Boltzmann transport with scattering in proportion to the density of states (r²SCAN's bands fitted to HSE06's, with spin-orbit coupling) run on β-PtO2 in Pnnm, temperature: 600, bands: hse06, doping: 21 finished: Seebeck coefficient with 10²¹ electrons per cm³ at 600 K, with scattering in proportion to the density of states = -200 μV/K, Seebeck coefficient with 10²¹ holes per cm³ at 600 K, with scattering in proportion to the density of states = 188 μV/K